Computed values

PBEsol run on orthorhombic CdBeSSe in Pmm2 finished: mean atomic volume = 20.4 Å³/atom